First-principles data

Formula  Space group  Method  Result
WAl$_{6}$Ge  Pm$\bar{3}$, no. 200  DFT (r2SCAN)  mean Bader atomic volume of tungsten 30.6 Å^3; mean Bader atomic volume of aluminum 11.7 Å^3; mean Bader atomic volume of germanium 24.2 Å^3
Nb$_{2}$VTe$_{4}$  C2/m, no. 12  DFT (r2SCAN)  mean Bader atomic volume of niobium 16.2 Å^3; mean Bader atomic volume of vanadium 12.8 Å^3; mean Bader atomic volume of tellurium 31.4 Å^3